| Formula | Space group | System | Functional | r_min(Au–O), charge state q = +2 [Å] | Au dopant offset from the lattice site at q = +2 [Å] | r_min(Au–O), charge state q = +1 [Å] | Au dopant offset from the lattice site at q = +1 [Å] | r_min(Au–O), charge state q = 0 [Å] | Au dopant offset from the lattice site at q = 0 [Å] |
|---|---|---|---|---|---|---|---|---|---|
| cubic O3Sc2 | Ia-3, cubic | Au at the Sc position, 24d Wyckoff site with 6 oxygen neighbors, average site–O distance 2.12 Å | HSE | 1.99 | 0.05 | 1.98 | 0.08 | 1.96 | 0.21 |